Compound  Space group  Case  Method  Remark  Highest phonon wavenumber at q = 0 (without LO–TO splitting) [1/cm]
rhombohedral CdHgZn2Se4  R3m  -  SevenNet-0 (machine-learned potential)  without LO-TO splitting  202
Hf2Pd  I4/mmm  -  PBEsol  without LO-TO splitting  174
monoclinic Li2Tl2STe3  C2  under biaxial strain of +1% in the (001) plane, other dimensions fixed  PBEsol  without LO-TO splitting  373
VMnGa  I4mm  -  HSE06  without LO-TO splitting  399
rhombohedral Zn2Mg2SeTe3  R3m  uniaxial [11-20] strain of -2%  PET-MAD-S 1.6 (machine-learned potential)  without LO-TO splitting  300
monoclinic Bi2Te2O7  C2/m  uniaxial [100] strain of -2%  PBEsol  without LO-TO splitting  681
HfSnO4  Cmmm  -  PET-OMAD-S (machine-learned potential)  without LO-TO splitting  749
CdZnSi2SbP3  P1  at 8 GPa  PBEsol  without LO-TO splitting  529